First-principles data

crystal; space group; system; theory; remark; result
otherwise hydrogen-passivated Si₀.₂₅Ge₀.₇₅(001)-2×1 surface; -; "band of the Si-Ge stretch of GeH3 bonded to Si (mixed with the motion of the slab's own bonds; 2 modes per cell) at the reacting site after the step Ge2H6(g) → GeH3* + GeH3* (at the two atoms of one dimer (bare Si and bare Si)), 2.5 nm² cell"; DFT (PBEsol); the product may have lower forms; mean length of the stretching bonds 2.374 Å
IGZO (InGaZnO₄); P2/m, monoclinic; complex formed by F at an interstitial site and Al incorporated on the Ga sublattice, Ga and Zn ordered in rows, charge 0, spin 1/2, about C1 symmetry, nucleus: Al with 1 F at 1.78 Å and 5 O at 1.83 to 2.07 Å, part of the defect, 2.07 Å from the atom with the most spin; r²SCAN on HSE06 geometries; the isotropic part lacks core polarization; "isotropic ²⁷Al hyperfine coupling a -9.92 MHz; axial ²⁷Al hyperfine coupling b (A∥ = a + 2b) 1.02 MHz"
wurtzite-structure AlN with 8.33% of its cation sites occupied by Sc; -; (0001) film at +2% biaxial strain, one quasi-random Al44Sc4N48 cell; DFT (r2SCAN); the same calculation in r2SCAN+rVV10 missed its lab check; "optical permittivity perpendicular to c 4.43; optical permittivity along c 4.61"
N_O in amorphous In-Ga-Zn-O (In:Ga:Zn = 3:1:1); -; at an O site originally bonded to In at 2.06 Å, In at 2.06 Å, In at 2.17 Å, Fermi level at the conduction band minimum, against ½N2 and ½O2; hybrid DFT (HSE06); "a learned potential made the glass; not checked against measurements, and a related check on crystals missed; a single hole may be bound too weakly; one site in one model"; formation energy (charge 0) 4.26 eV
electron-induced cleavage of a free Ru(CO)(N₂) molecule into neutral Ru(CO), the N₂⁺ fragment ion and 2 outgoing electrons; -; -; ωB97M-V//ωB97X-D3(BJ); "not checked against measurements; unsure, as CCSD(T) disagrees"; thermochemical threshold energy at 0 K 16.72 eV
La–La pair (neutral atoms, isolated); -; lowest electronic state found, relative to the separate atoms; scalar-relativistic r²SCAN; "not checked against measurements; r2SCAN's free La atom has a configuration that isn't the lowest in CCSD(T)"; "interaction energy (2 Å apart) 4.455 eV; interaction energy (2.2 Å apart) 0.062 eV; interaction energy (2.4 Å apart) -1.786 eV; interaction energy (2.6 Å apart) -2.328 eV"
monoclinic (P21/c) Hf0.5Zr0.5O2 with Gd on 6.25% of the cation sites and F on 3.12% of the anion sites; -; stress-free, one quasi-random Hf15Zr15Gd2O62F2 cell; r²SCAN+rVV10; -; "effective coordination number of Gd 6.8; mean bond length of Gd 2.275 Å; effective coordination number of Hf 6.7; mean bond length of Hf 2.129 Å; effective coordination number of Zr 6.7; mean bond length of Zr 2.142 Å"
reaction Ir(MeCp)(cod)* → Ir(cyclo[CCH2CH2CHCHCH2CH2CH])(MeCp)* + H* on Ir(111) precovered with 1.2 (MeCp) per nm²; -; 1.61 nm² cell, cod: 1,5-cyclooctadiene; harmonic transition-state theory on rev-vdW-DF2; "this method missed its lab check on clean surfaces' barriers; the barrier may be too high, as the path starts above the reactants' lowest state; may be too fast, as any rise to the separated fragments isn't counted"; "log10 of the forward rate constant in s⁻¹ (200 °C) 5.4; log10 of the forward rate constant in s⁻¹ (300 °C) 6.4; log10 of the forward rate constant in s⁻¹ (400 °C) 7.1"
amorphous In-Zn oxide (In:Zn = 1:3); -; O atom (bonded to 1 In and 4 Zn at 1.98 to 2.40 Å), defect-free, quenched sample 2; r²SCAN with semicore states; "such values missed their lab check; a learned potential made the glass"; quadrupole coupling C_Q of ¹⁷O 2.23 MHz
tetragonal hafnium oxide; -; Na incorporated on the Hf sublattice; DD-RSH-CAM; -; "transition level above valence band (-1/-3) 2.28 eV; transition level below conduction band (-1/-3) 5.04 eV"
CH₂NC on Ni/Si-terminated NiSi(111); -; -; rev-vdW-DF2; -; "shortest bond from adsorbate C to surface Ni 1.90 Å; shortest bond from adsorbate C to surface Si 1.90 Å; shortest bond from adsorbate N to surface Si 1.87 Å; longest C-N bond length within the adsorbate 1.46 Å; C-H bond length within the adsorbate 1.10 Å"
gas-phase reaction MoH2Cp2 → MoCp2 + H2; -; -; ωB97M(2)//ωB97M-V; "the same calculation in ωB97M-V missed its lab check on main-group barriers; a bond opens before this saddle, over an unknown barrier; the products need a change of spin"; activation enthalpy at 298 K (one step) 170.3 kJ/mol
amorphous Si₃N₄ film surface with NH₂ and NH site densities of 4.3 and 4.3 nm⁻², respectively; -; "reaction N-H* + HfCl4 → N-HfCl3* + HCl at a full inhibitor layer of methanesulfonic acid (bound by MeSO3H + NH2* → CH3SO3* + NH3; 3.4 per nm²), less one molecule per cell,, 1.16 nm² cell, gas at 10 Pa"; transition-state theory on ωB97M-V//r²SCAN+rVV10; "not checked against measurements; an unconfirmed saddle; its edge-sharing tetrahedra may be unusually reactive; one patch of a glass that a learned potential made; the slab has a lower form; with estimated vibrations"; "Arrhenius activation energy of the reaction from the adsorbed state (250 °C) 1.19 eV; log10 of the rate constant of the reaction from the adsorbed state in s⁻¹ (250 °C) 1.6; log10 of the reverse rate constant in s⁻¹ (250 °C) 6.9; log10 of the reaction probability per collision (250 °C) -3.4"
lead-doped Hf₀.₅Zr₀.₅O₂ in the polar Pca2_1 phase, Pb on 6.25% of cation sites with compensating V_O on 3.12% of O sites; -; stress-free, one quasi-random Hf15Zr15Pb2O62 cell, lowest unconstrained path found for polarization reversal in 32 formula units; DFT (r2SCAN); not checked against measurements; switching barrier 34.8 meV per formula unit
zinc-blende GeSi; -; Pt incorporated on the Ge sublattice, ordered model, neutral, 1e20 defects/cm³, 300 K, relaxation-time approximation; PBEsol (partly with r²SCAN force constants) + T-matrix and Boltzmann transport; "the same calculation in r2SCAN missed its lab check; rough, as its electronic state depends on the k-points; the real, disordered material conducts heat much less well; rough, as an atom is too loosely held to be harmonic; the force constants are rough"; "phonon frequency (below which 50% of the heat is carried) 3.1 THz; phonon mean free path (below which 50% of the heat is carried) 29 nm"
PH₃ adspecies on the Si termination of Mo₃Si(110); -; -; detailed balance with unit sticking on rev-vdW-DF2; this method missed its lab check on binding energies; "log10 of the desorption rate constant in s⁻¹ (200 °C) 3.0; log10 of the desorption rate constant in s⁻¹ (300 °C) 5.2; log10 of the desorption rate constant in s⁻¹ (400 °C) 6.8"
self-trapped holes (a peroxide at charge +2) in amorphous In-Ga-Zn oxide (In:Ga:Zn = 2:3:1); -; on atoms within a few Å of an O site at the top of the valence band, originally bonded to Zn at 1.90 Å, Zn at 1.92 Å, In at 2.07 Å; DFT (r2SCAN); "a learned potential made the glass; not checked against measurements, and a related check on crystals missed; a single hole may be bound too weakly; one site in one model"; "transition level below conduction band (+2/+1) 1.34 eV; transition level above valence band (+2/+1) 0.06 eV"
non-crystalline SiO₂ with 4.1 surface OH groups per square nanometer; -; inhibitor layer of acetylacetone (enol) (bound by Hacac → C5H7O2* + H*, opening a bond of the surface), 1.45 nm² cell; HSE06-D3(BJ)//r²SCAN+rVV10; "r2SCAN+rVV10 missed its lab check on layers' densities and losses; one more molecule would fit; one patch of a glass that a learned potential made; the slab has a lower form; this layer may not form"; saturation coverage (until sites run out or further molecules gain over 0.7 eV less than the first) 0.7 molecules per nm²
formation of NiH₂Cl₂ from NiCl₂ and H₂ by gas-phase oxidative addition; -; -; ωB97X-D3(BJ); "a species has a lower, rearranged form; a species is a high-lying quintet, not what would really form"; "H-H distance (broken bond, in the product) 2.84 Å; H-H Mayer bond order (broken bond, in the product) 0.00; Ni-H distance (shorter new bond in the product) 1.75 Å; Ni-H Mayer bond order (shorter new bond in the product) 0.46; Ni-H distance (longer new bond in the product) 1.76 Å; Ni-H Mayer bond order (longer new bond in the product) 0.46"
4H-SiC; P63mc; vacancy of Si next to interstitial F, 4H polytype, charge -2, spin 1/2, on the quasi-cubic site of Si, about Cs symmetry, nucleus: C with 4 Si at 1.87 to 1.90 Å, 2.94 Å from the atom with the most spin, mean of 2 alike; hybrid DFT (HSE06); -; "principal ¹³C hyperfine value (smallest in size) 4.19 MHz; principal ¹³C hyperfine value (middle in size) 4.36 MHz; principal ¹³C hyperfine value (largest in size) 8.83 MHz; core-polarization part of the isotropic ¹³C hyperfine coupling -1.05 MHz"
isolated neutral N–V diatomic system; -; lowest electronic state found, classical scattering by the repulsive part of the potential, N striking V at rest, by laboratory energy; scalar-relativistic r²SCAN; not checked against measurements; "nuclear stopping cross section (at 127 eV) 81.9 eV Å²; nuclear stopping cross section (at 382 eV) 147 eV Å²; nuclear stopping cross section (at 1275 eV) 229 eV Å²; nuclear stopping cross section (at 3825 eV) 278 eV Å²"
clean GaN(10-10) (ε∥ = −3.0%); -; neutral C atom on N's site, 1.24 nm² cell; HSE06-D3(BJ)//r²SCAN+rVV10; r2SCAN+rVV10 missed its lab check; "segregation energy from the sixth atomic layer to the top atomic layer (negative if favourable) -0.83 eV; segregation energy from the sixth atomic layer to the second atomic layer (negative if favourable) -0.25 eV; segregation energy from the sixth atomic layer to the third atomic layer (negative if favourable) -0.15 eV; segregation energy from the sixth atomic layer to the fourth atomic layer (negative if favourable) 0.06 eV"
CH₃CN on Co/Si-terminated CoSi(100); -; -; r²SCAN+rVV10//rev-vdW-DF2; "the same calculation in rev-vdW-DF2 missed its lab check; the slab's lower magnetic state isn't used"; "adsorption energy (negative if bound) -1.52 eV; formation energy (against CH4(g), NH3(g) and H2(g)) 2.31 eV"
missing O atom near the interface of amorphous HfO₂ with amorphous In₂O₃; -; 1.3 Å into the amorphous In2O3 from interface 1, total charge +2, reaction: H in the O vacancy + H on a nearby anion → the vacancy + H2; r²SCAN + transition-state theory with a kT/h prefactor; "one path at one site in one model; the reactants have a lower arrangement; not checked against measurements"; "log10 of the zero-point-corrected forward rate per second (at 125 °C) 8.4; log10 of the zero-point-corrected forward rate per second (at 400 °C) 10.5"
atomic N adsorbed on hydroxylated wurtzite ZnO(10-10), with 3.0 terminal OH, 3.0 bridging OH and 3.0 H2O per nm²; -; coverage 0.75 per nm²; rev-vdW-DF2//r²SCAN+rVV10; "not checked against measurements; at best metastable, as a reacted form is lower in r2SCAN+rVV10; a bond of the surface opens"; "adsorption energy (negative if bound) -1.26 eV; adsorption energy (against half a free N2 molecule) 3.90 eV"
wurtzite Al₀.₆₇Sc₀.₃₃N doped with Zn on 6.25% of cation sites and charge-compensated by vacancies on 2.08% of the N sites; -; stress-free, one quasi-random Al29Sc16Zn3N47 cell, uniform polarization reversal through the layered hexagonal structure; r²SCAN+rVV10; "this method missed its lab check; real films switch at far lower fields"; "intrinsic coercive field from the path's steepest slope (forward) 12.7 MV/cm; intrinsic coercive field from the path's steepest slope (backward) 11.2 MV/cm"
amorphous multicomponent oxide with In, Ga and Zn cations in a mole ratio of 2:1:2; -; "O atom (bonded to 1 In, 1 Ga and 2 Zn; 3.98 Å from the defect) at interstitial H (charge -1; as H on metal; nearest metals In at 1.8 Å, In at 2.0 Å, In at 3.0 Å, Ga at 3.0 Å and Zn at 3.2 Å)"; HSE06 on r²SCAN geometries; "such values missed their lab check; a learned potential made the glass; usually not the lowest form at this charge"; quadrupole coupling C_Q of ¹⁷O 3.56 MHz
bare Ru(0001); -; "reaction Ti(NMe2)4 → Ti(NMe2)3* + NMe2* (Ti(NMe2)4 = tetrakis(dimethylamido)titanium) at a full inhibitor layer of (dimethylamino)trimethylsilane (bound by SiMe3(NMe2) → SiC5H14N* + ½ H2; 1.9 per nm²), 1.57 nm² cell, gas at 10 Pa"; transition-state theory on r²SCAN+rVV10; "not checked against measurements; from a constrained structure, not a true saddle; the inhibitors move aside, over an unknown barrier; the product can fall back, so it assumes a further step that takes 1 s; the top may be a constrained point on the way into the layer; with estimated vibrations"; "log10 of the net rate per site in s⁻¹, ignoring competing reactions (150 °C) -15.4; log10 of the net rate per site in s⁻¹, ignoring competing reactions (250 °C) -16.4; log10 of the net rate per site in s⁻¹, ignoring competing reactions (350 °C) -17.0"
zinc-blende BP; F-43m; As on P's site, neutral, 1e20 defects/cm³; HSE06 (partly with r²SCAN force constants) + T-matrix and Boltzmann transport; the same calculation in r2SCAN missed its lab check; "mean phonon-defect scattering rate from the force-constant change alone (1.5 THz) 0.00039 ns⁻¹; mean phonon-defect scattering rate from the force-constant change alone (2 THz) 0.0013 ns⁻¹; mean phonon-defect scattering rate from the force-constant change alone (3 THz) 0.0074 ns⁻¹; mean phonon-defect scattering rate from the force-constant change alone (4 THz) 0.031 ns⁻¹; mean phonon-defect scattering rate from the force-constant change alone (6 THz) 0.42 ns⁻¹; mean phonon-defect scattering rate from the force-constant change alone (8 THz) 3.0 ns⁻¹"
Hf-substituted ZnO (P63mc, Zn-site dopant fraction 2.08%, dopant density 8.8×10²⁰ cm⁻³); -; periodic array of neutral dopants, at the undoped r2SCAN lattice, no spin-orbit coupling; HSE06 on r²SCAN geometries; this method missed its lab check; "rise of the absorption edge (undoped host with as many electrons in rigid bands) 1.632 eV; optical effective mass (undoped host with as many electrons in rigid bands) 0.494 m_e; unscreened plasma energy (undoped host with as many electrons in rigid bands) 2.22 eV"
zinc-blende indium phosphide; -; H incorporated on the P sublattice, neutral, H relaxed off the site, like an interstitial beside a vacancy; hybrid DFT (HSE06); -; "distance from H to In (the 2 nearest In among the neighbors of H and of its starting site) 2.02 Å; stretching force constant between H and In (the 2 nearest In among the neighbors of H and of its starting site) 0.7 eV/Å²; distance from H to In (the 3rd to 4th nearest In among the neighbors of H and of its starting site) 3.31 Å; stretching force constant between H and In (the 3rd to 4th nearest In among the neighbors of H and of its starting site) 0.1 eV/Å²"
clean TiSi₂(001) with the C54 structure; -; "reaction MoO2Cl2 → MoOCl2* + O* at a full inhibitor layer of 3-hexyne (bound by hexyne → C6H9* + H*; 2.6 per nm²), 1.57 nm² cell, gas at 10 Pa"; transition-state theory on r²SCAN+rVV10; "not checked against measurements; from a constrained structure, not a true saddle; its electronic state is in doubt; the slab has a lower form; with estimated vibrations"; "Arrhenius activation energy of the reaction from the adsorbed state (400 °C) 0.94 eV; log10 of the prefactor of the reaction from the adsorbed state in s⁻¹ (400 °C) 13.2; log10 of the rate constant of the reaction from the adsorbed state in s⁻¹ (400 °C) 6.2; log10 of the reverse rate constant in s⁻¹ (400 °C) 11.0; log10 of the forward rate per site in s⁻¹, ignoring the reverse reaction (400 °C) 4.2"